{"formula": "Sc2PtAl", "sg": "P4/mmm", "case": "(103) surface", "xc": "r2SCAN meta-GGA", "work function Φ [eV]": 3.66}